Computed values

formula  symmetry  case  functional  remark  result
InTe  #187  2D form, 1-layer-thick film  HSE06@PBE  -  CBM depth below vacuum 3.58 eV
TiSi5C6  P3m1  neutral Si-on-C antisite (site 3 of 6), 48-atom cell, from the pure elements  GGA-PBEsol  -  formation energy E_f 0.77 eV
SiO2  -  thin (001)-oriented layer, ≈9 Å thick, O → S substitution at the outermost O sites  HSEsol  -  computed Eg^dir 4.102 eV
WNb  #67  -  GGA-PBE  -  lattice parameter a 3.226 Å; unit-cell parameter b 4.570 Å; lattice parameter c 9.201 Å; calculated density 13.55 g/cm3; mean nearest-neighbour (NN) spacing 2.758 Å; min. internuclear distance 2.719 Å
In2GaAlN4  P3m1  (11-20) surface, 5.1 Å film  GGA-PBE  -  surface energy γ 1.38 J m⁻²
HfSiO4(100) surface  #113  6.7 Å thick film  r2SCAN meta-GGA  -  ionization potential 8.16 eV
Al3Ni2Pt(100) surface  #65  8.3 Å thick film  SevenNet-0 (machine-learned potential)  -  surface energy γ 1.02 J m⁻²
GaGe2SbTe5  #156  Ga_{Ge}× defect (site 1 of 2), supercell size: 36 atoms  GGA-PBE  -  mean density of states in a window of roughly ±0.4 eV centred on EF 0.361 states/eV per atom
Sn3MgO4  #107  -  PBEsol+D3  -  electron effective mass m* 0.27 m₀
rock-salt KF(001) surface  -  15.9 Å thick film  GGA-PBEsol  -  mean nearest-neighbour (NN) spacing 2.632 Å; film thickness measured between the outermost atomic centers 13.25 Å; min. internuclear distance 2.620 Å
YCN(010) surface  #12  7.4 Å thick film  SevenNet-l3i5 (machine-learned potential)  -  surface energy γ 1.00 J m⁻²
Ag12Sn3Sb  Pmm2  neutral Ag vacancy (site 5 of 8), 32-atom cell, from the pure elements  SevenNet-0 (machine-learned potential)  -  formation energy E_f 0.09 eV
ZrTiS4  P-3m1  neutral Zr interstitial, under +1% of biaxial strain in the (0001) plane, 24-atom cell, from the pure elements  revTPSS  doubtful: it includes the strain energy of another functional's geometry  formation energy E_f -2.66 eV
thenardite-type Ag2SO4(010) surface  -  8.5 Å thick film  DFT-LDA  -  CBM depth below vacuum 5.09 eV
Pd3Pt3Si2Ge  Pm  -  GGA-PBEsol  -  calculated density 13.23 g/cm3; mean nearest-neighbour (NN) spacing 2.471 Å; lattice parameter a 6.486 Å; unit-cell parameter b 3.546 Å; lattice parameter c 6.486 Å; lattice angle β of the conventional cell 119.6 degrees
Ga4Te2SeS  Pm  sheet, 2 layers  GGA-PBE  -  computed VBM–CBM gap 1.03 eV